Formula  Space group  System  Theory  Remark  Result
Al4 Bi1 P2 Sb1  Pmm2  -1.2% [010] uniaxial strain  PBE+D3(BJ)  -  calculated smallest valence-to-conduction band gap at the same k-point 0.324 eV
KLiSe  P4/nmm  +0.8% uniaxial strain along [100]  PBE+D4  without LO-TO splitting  highest-frequency Γ mode without LO–TO splitting 367 cm^-1